[DFT-HSE06] SrGeSe₂ in #62, carriers: electrons: HSE06 conduction-band effective mass in the light-mass direction = 0.21 m_0, largest principal electron effective mass (HSE06) = 1.05 m_0, assured m*_DOS,e (HSE06) = 0.83 m_0, HSE06 Fermi surface complexity factor for electrons = 2.6, assured HSE06 conduction-band complexity factor = 2.6, smallest HSE06 direct gap between the first and second conduction bands near the band edge = 0.06 eV